[hybrid DFT (HSE06)] PtAg₈ in #139, (0 0 1)-oriented surface, film thickness 4.0 Å (remark: doubtful: it includes the strain energy of another functional's geometry): surface energy = 0.97 J/m²
[OFR2] Zr4Ag in I4/mmm, neutral Zr interstitial, 25-atom cell, Zr-rich (remark: doubtful: it includes the strain energy of another functional's geometry): formation energy = 3.56 eV
[rVV10] W₂Mo₂S₅Te₃ in #156, Sc incorporated on the W sublattice (next to 6 S), 1 of 6 replaced (remark: doubtful): net spin moment of the cell = 0.212 μB, largest spin moment on one atom = 0.036 μB
[HSEsol] Ba₄SnTe₃S₁₂ in #6: theoretical band gap = 1.62 eV
[DFT (r2SCAN)] wurtzite-stannite Cu₂CdSiS₄, As incorporated on the S sublattice (site 1 of 3), 1 of 16 replaced (remark: doubtful: the moment doesn't fit the electron count, so bands are partly filled on this k-mesh): net spin moment of the cell = 0.885 μB, largest spin moment on one atom = 0.144 μB
[r²SCAN+rVV10] InSnSe₃ in #162, isolated sheet, 1-layer-thick film: ionization potential = 5.96 eV
[DFT-PBEsol] MgCN₂ in #194, Au incorporated on the Mg sublattice, 1 of 18 replaced: net spin moment of the cell = 1 μB, largest spin moment on one atom = 0.383 μB
[DFT (r2SCAN)] Fe3WB4 in Pc: density = 9.253 g/cm³, mean distance to the nearest neighbour = 2.000 Å, lattice constant a = 4.232 Å, lattice constant b = 4.234 Å, lattice constant c = 8.190 Å, β of the conventional cell = 105.2 °